| Compound | Space group | Method | Remark | Result |
|---|---|---|---|---|
| tetragonal La2CuZnN | P4/mmm, no. 123 | HSE | - | elastic Debye temperature 311.2 K |
| monoclinic NaLaSeS | C2/m, no. 12 | r2SCAN+D3(BJ)-ATM | doubtful | electron effective mass 0.63 m_e |